| compound | symmetry | functional | result |
|---|---|---|---|
| GdV2O4 | Pnma | DFT-r2SCAN | density 7.02 g/cm³; energy above competing phases 44 meV/atom; cohesive energy 6.46 eV/atom |
| Ca<sub>3</sub>Cu<sub>2</sub>Sn<sub>2</sub>P<sub>4</sub> | P-3m1 | r2SCAN+rVV10 | volume 21.6 Å³ per atom |